Lu2CdTe4 [Fd-3m, #227] by hybrid DFT (HSE06) → calculated direct band gap 0.68 eV
AsSI [P21/c] by HSE06+D3 → calculated direct band gap 2.69 eV, calculated density 4.81 g cm⁻³, energy relative to competing phases -22 meV atom⁻¹
LiYSe2 [Cm, #8] by hybrid DFT (HSE06) → calculated direct band gap 1.73 eV
NaSbF6 (sodium hexafluoroantimonate(V)) [Fm-3m, #225] by hybrid DFT (HSE06) → calculated direct band gap 7.74 eV